{"compound": "rock-salt BaSe", "space_group": "Fm-3m", "system": "(001) surface, 16.4 Å film", "method": "GGA-PBEsol", "surface energy [J/m^2]": 0.33}
{"compound": "lutetium diboride", "system": "(11-20) slab, ~10 Å thick, outermost Lu replaced by Y", "method": "GGA-PBEsol", "electron work function [eV]": 3.00}
{"compound": "tungsten mononitride", "space_group": "P6_3mc", "method": "GGA-PBEsol", "lattice parameter a [Å]": 2.886, "lattice constant c [Å]": 6.401}
{"compound": "Ni2GaSb", "space_group": "Pmn21", "method": "GGA-PBE", "remark": "doubtful: it includes the strain energy of another functional's geometry", "formation enthalpy [eV per atom]": -0.24}
{"compound": "Si4Ge3Sn", "space_group": "P3m1", "system": "neutral germanium vacancy (site 2 of 3), 32-atom simulation cell, with respect to the elemental phases", "method": "AM05", "remark": "doubtful: it includes the strain energy of another functional's geometry", "E_form [eV]": 2.54}
{"compound": "NbWO4", "space_group": "P-42_1m", "method": "SevenNet-l3i5 (machine-learned potential)", "remark": "doubtful: it relaxed to a cell whose proportions differ from the given one's by over 8%", "atomic volume [Å³ per atom]": 12.7}
{"compound": "Ti2NbN3", "space_group": "I4/mmm", "method": "GGA-PBE", "remark": "doubtful: it includes the strain energy of another functional's geometry", "formation enthalpy [eV per atom]": -1.52}
{"compound": "PtPdSi", "space_group": "I-4m2", "system": "substitutional germanium impurity at the silicon site, on 1 of 8 sublattice sites", "method": "r²SCAN", "density of states within about 0.4 eV of the Fermi energy [states/eV per atom]": 0.411}
{"compound": "rock-salt titanium carbide", "space_group": "Fm-3m", "system": "substitutional tantalum impurity at the titanium site, on 1 of 16 sublattice sites", "method": "GGA-PBEsol", "lattice parameter a [Å]": 4.304, "doped-site bond distance d_avg, averaged over the 6 nearest neighbours [Å]": 2.168, "relative change in volume per atom [%]": 0.721}
{"compound": "Li4H4SeSO10", "space_group": "P1", "method": "GGA-PBEsol", "CBM effective mass [m0]": 1.11}
{"compound": "NaZnAs", "space_group": "P4/nmm", "system": "neutral arsenic vacancy, periodic cell with 24 atoms", "method": "PBE0", "remark": "doubtful", "total spin magnetic moment of the cell [Bohr magnetons]": 0.000, "max. atomic spin moment m_s [Bohr magnetons]": 0.000}
{"compound": "HgZnS2", "space_group": "P3m1", "system": "neutral mercury-on-zinc antisite, 36-atom simulation cell, with respect to the elemental phases", "method": "PET-OMAD-S (machine-learned potential)", "E_form [eV]": 1.17}
{"compound": "CdHgTe2", "space_group": "R3m", "system": "Li substituting for Hg, 1 in 7", "method": "r²SCAN", "remark": "doubtful", "substitution energy [eV]": -1.01}
{"compound": "Zr2SnSiO8", "space_group": "I-4m2", "method": "HSEsol", "computed energy band gap [eV]": 5.05}
{"compound": "MgHfRe2Fe2", "space_group": "Pm", "system": "neutral Re vacancy (site 3 of 4), 36-atom cell", "method": "r²SCAN", "remark": "doubtful", "total spin magnetic moment of the cell [Bohr magnetons]": 21.21}
{"compound": "Fe2AsI", "space_group": "P4mm", "system": "2D form, 1-layer-thick film", "method": "DFT-LDA", "remark": "doubtful", "electron work function [eV]": 5.33}
{"compound": "ZrTi2N3(100) slab", "space_group": "C2/m", "system": "13.0 Å slab", "method": "r²SCAN", "electron work function [eV]": 2.31}
{"compound": "IrAl3", "space_group": "P63/mmc", "method": "DFT-LDA", "density of states within about 0.4 eV of the Fermi energy [states/eV per atom]": 0.230}
{"compound": "Si3GeAs4O2", "space_group": "P1", "method": "GGA-PBEsol", "average nearest-neighbor distance for germanium atoms [Å]": 1.842}
{"compound": "Sc2Al3InN6", "space_group": "C2/m", "method": "HSE", "computed energy band gap [eV]": 3.27}
{"compound": "MgZnSe2", "system": "(11-20) slab, ~8 Å slab cut parallel to {110} of the cubic parent structure, with O occupying the outermost Se sites", "method": "GGA-PBEsol", "nearest-neighbor distance averaged over all atoms [Å]": 2.177, "vertical distance between the top and bottom atoms [Å]": 6.043, "substituent–host nearest-neighbor distance in the film [Å]": 1.908}
{"compound": "VPtNi(100) slab", "space_group": "Imm2", "system": "6.6 Å slab", "method": "GGA-PBEsol", "surface energy [J/m^2]": 2.77}
{"compound": "lithium arsenide(110) slab", "space_group": "Fm-3m", "system": "19.5 Å slab", "method": "DFT-LDA", "remark": "doubtful: it includes the strain energy of another functional's geometry", "surface energy [J/m^2]": 0.77}
{"compound": "Hf3ZrO8", "space_group": "P1", "method": "HSE06@PBE", "computed largest eigenvalue gap in the neighborhood of the Fermi level [eV]": 5.809, "computed electronic gap between occupied and empty levels [eV]": 5.809}